Computed values

Calculations on PbSnGe<sub>2</sub>Te<sub>4</sub> (R3m, #160) with r2SCAN, of the electrons alone, at long wavelengths yield an optical birefringence of 0.345 and a real part of the refractive index of 5.900. Calculations on SrGa<sub>2</sub>As<sub>2</sub>O (P6<sub>3</sub>mc, #186) with r2SCANh, of the electrons alone, at long wavelengths yield an optical birefringence of 0.522 and a real part of the refractive index of 2.778. Calculations on CuGaSi<sub>2</sub>AsP<sub>3</sub> (P1, #1) with r2SCANh, of the electrons alone, at long wavelengths yield an optical birefringence of 0.034 and a real part of the refractive index of 3.266. With HSE06, on the structure from r2SCAN+U, of the electrons alone, at long wavelengths, we obtain for Na3CaFe2(PO4)3 (Cmcm) an optical birefringence of 0.027 and a real part of the refractive index of 1.655. Calculations on Cu<sub>2</sub>B<sub>2</sub>Se<sub>3</sub>S (Pmn2<sub>1</sub>, #31) with HSEsol, of the electrons alone, at long wavelengths yield an optical birefringence of 0.065 and a real part of the refractive index of 2.736. With r2SCANh, of the electrons alone, at long wavelengths, we obtain for Zn2IBr5 (C2) an optical birefringence of 0.435 and a real part of the refractive index of 1.837. Calculations on WO<sub>3</sub> (P2<sub>1</sub>/c, #14) with r2SCAN+U, of the electrons alone, at long wavelengths yield an optical birefringence of 0.273 and a real part of the refractive index of 2.276. Experiment gives WO3 (amorphous) a refractive index of 2.19 (film, at 550 nm, sputtered without substrate bias, low packing density). Calculations on K<sub>3</sub>TaSeS<sub>3</sub> (R3m, #160) with r2SCAN, of the electrons alone, at long wavelengths yield an optical birefringence of 0.004 and a real part of the refractive index of 1.949. With r2SCANh, of the electrons alone, at long wavelengths, we obtain for In4GeS4 (Pa-3) an optical birefringence of 0.000 and a real part of the refractive index of 2.645. With HSE06, of the electrons alone, at long wavelengths, we obtain for SrZn<sub>2</sub>TiTaN<sub>5</sub> (Cc, #9) an optical birefringence of 0.093 and a real part of the refractive index of 2.319. Calculations on KLa3Lu2Ti2O12 (Pn-3) with PBE0, of the electrons alone, at long wavelengths yield an optical birefringence of 0.000 and a real part of the refractive index of 2.109. With r2SCAN, of the electrons alone, at long wavelengths, we obtain for LiBC (P6<sub>3</sub>/mmc, #194) an optical birefringence of 0.554 and a real part of the refractive index of 3.181. With HSEsol, of the electrons alone, at long wavelengths, we obtain for Rb<sub>2</sub>Sn<sub>4</sub>TeI<sub>8</sub> (I4/m, #87) an optical birefringence of 0.394 and a real part of the refractive index of 2.347. With r2SCAN, of the electrons alone, at long wavelengths, we obtain for Rb2PdAs2 (Cmcm) an optical birefringence of 0.617 and a real part of the refractive index of 2.623. With r2SCAN, of the electrons alone, at long wavelengths, we obtain for YSc(BO<sub>3</sub>)<sub>2</sub> (R-3, #148) an optical birefringence of 0.086 and a real part of the refractive index of 1.841. With HSE06+D3, of the electrons alone, at long wavelengths, we obtain for IrAsS<sub>3</sub> (Pnma, #62) an optical birefringence of 0.339 and a real part of the refractive index of 3.567. With r2SCAN, of the electrons alone, at long wavelengths, we obtain for Ba<sub>2</sub>TiO<sub>4</sub> (Fmm2, #42) an optical birefringence of 0.036 and a real part of the refractive index of 2.152. When Ba2TiO4 (P21/c) is measured, the refractive index is 1.954 (at 589 nm, greatest principal value). Calculations on SmFeO3 (R3c) with HSE06, on the structure from r2SCAN+U, of the electrons alone, at long wavelengths yield an optical birefringence of 0.086 and a real part of the refractive index of 2.257. Calculations on NaReO4 (Cmcm) with r2SCANh, of the electrons alone, at long wavelengths yield an optical birefringence of 0.009 and a real part of the refractive index of 1.562. With HSE06, on the structure from r2SCAN+U, of the electrons alone, at long wavelengths, we obtain for CdVO<sub>3</sub> (P-1, #2) an optical birefringence of 0.238 and a real part of the refractive index of 2.262. With HSE06, of the electrons alone, at long wavelengths, we obtain for HfSn(BO<sub>3</sub>)<sub>2</sub> (R-3, #148) an optical birefringence of 0.081 and a real part of the refractive index of 1.967.